With rev-vdW-DF2, we obtain for subsurface interstitial P under the Si-terminated tetragonal WSi2(112) surface (1.2 P atoms/nm², most stable site 2.15 to 4.3 Å deep) (remark: this method missed its lab check on pure metals; metastable, as a structure with a displaced host atom lies over 1 eV lower) an absorption energy (P taken from gaseous PH3 minus 3/2 H2, negative if exothermic) of 5.31 eV and an energy relative to P on the surface of 6.41 eV.
With r2SCAN+rVV10, we obtain for the etch step *NH + HI(g) → I (on 1 Al) + *NH-H (HI splitting its H-I bond) on AlN(10-10) surface with one terminal Al-F bond per top-layer Al and one terminal N-H bond per top-layer N (lateral cell size: 0.93 nm²) (remark: not checked against measurements) an activation barrier (from the adsorbed state) of 2.44 eV, a transition-state energy (relative to the separated reactants) of 2.01 eV, a reverse barrier of 0.17 eV and an overall barrier (largest rise from any state to a later one) of 2.44 eV.